DFT results

CdHg<sub>3</sub>SSe<sub>3</sub> [Amm2, #38] by SCAN+rVV10 => volume 27.8 A^3/atom
ZrTaAlC(10-10) surface [P6<sub>3</sub>mc, #186], 13.7 Å film by DFT (PBEsol) => density of states within about 0.2 eV of the Fermi energy 0.556 states/eV per atom
Li<sub>2</sub>SiS<sub>3</sub> [Cmc2<sub>1</sub>, #36] by DFT (PBEsol) => formation energy per atom -1.08 eV atom⁻¹
johachidolite CaAlB<sub>3</sub>O<sub>7</sub>, neutral Al-on-B antisite defect (site 2 of 2), 48-atom cell, from the pure elements by BEEF-vdW (remark: doubtful: it includes the strain energy of another functional's geometry) => defect formation enthalpy ΔH<sub>f</sub> 0.63 eV